formula; symmetry; system; functional; remark; specific surface energy [J/m^2]
CuZr2; I4/mmm; (110) surface, 6.8 Å film; DFT-LDA; doubtful: it includes the strain energy of another functional's geometry; 2.01
intermetallic PtAu (1 1 0) surface; P4/mmm, no. 123; film 12.1 angstroms in thickness; EAM (force field); -; 1.46